Calculated properties

1. MoIr3 (space group P63/mmc), Sr_Mo, site fraction 1/6: PET-MAD-S 1.6 (machine-learned potential) energy of substitution 2.77 eV
2. PdAuO2 (space group P63/mmc), Ga_Au, site fraction 1/8: BLYP (remark: doubtful: it includes the strain energy of another functional's geometry) energy of substitution -1.09 eV
3. galena (PbS) (space group Fm-3m), W substituting for Pb, 1 in 16: DFT (PBEsol) energy of substitution 3.22 eV
4. Cu2Al2S3Te (space group C2), As_Te, site fraction 1/4: DFT (PBEsol) (remark: doubtful) energy of substitution 0.75 eV
5. hexagonal Ga2S3, Bi_S (site 3 of 3), site fraction 1/18: MS-PBEl (remark: doubtful: it includes the strain energy of another functional's geometry) energy of substitution 2.22 eV
6. InGaSeTe, Pb_In in a sheet, site fraction 1/9: PET-OMat-S (machine-learned potential) energy of substitution 0.73 eV
7. Ta2RuPt (space group I4/mmm), Co substituting for Ru, 1 in 8: DFT (r2SCAN) energy of substitution 0.79 eV
8. ScRhAu2 (space group P4/mmm), Lu_Sc, site fraction 1/8: PET-OMAD-S (machine-learned potential) energy of substitution 0.46 eV
9. clausthalite (PbSe), Hf_Pb, site fraction 1/16: DFT (LDA) (remark: doubtful) energy of substitution -0.61 eV
10. Hf2V3Rh (space group R-3m), Y_Hf, site fraction 1/8: DFT (r2SCAN) energy of substitution 1.35 eV
11. VPt2S6 (space group P-3m1), Cr_V, site fraction 1/4: DFT (r2SCAN) (remark: doubtful: it includes the strain energy of another functional's geometry) energy of substitution 0.55 eV
12. InGa2Al2P5 (space group I-4m2), Cd_Ga, site fraction 1/6: hybrid DFT (HSE06) energy of substitution 1.87 eV